ωB97M-V//ωB97X-D3(BJ) run on gas-phase dissociative ionization e⁻ + GaMe2(PH3) → GaMe2⁺ + PH3 + 2 e⁻ (remark: not checked against measurements) finished: thermochemical threshold at 0 K = 6.10 eV
PBE0-D3(BJ)//ωB97X-D3(BJ) run on gas-phase ion-pair formation e⁻ + GeH3(NHMe) → GeH3⁻ + NHMe⁺ (rearranged) + e⁻ (remark: not checked against measurements) finished: thermochemical threshold at 0 K = 7.65 eV
B2GP-PLYP-D3(BJ)//ωB97X-D3(BJ) run on gas-phase ion-pair formation e⁻ + HiPr-amd → (CH3)2CHNC(CH3)NH⁻ + iPr⁺ + e⁻, parent molecule: N,N'-diisopropylacetamidine (remark: not checked against measurements) finished: thermochemical threshold at 0 K = 8.70 eV
ωB97M-V//ωB97X-D3(BJ) run on neutral loss of OH on electron ionization of gaseous MoO2(OH) (products: MoO2⁺ + OH + 2 e⁻) (remark: not checked against measurements) finished: thermochemical threshold at 0 K = 13.48 eV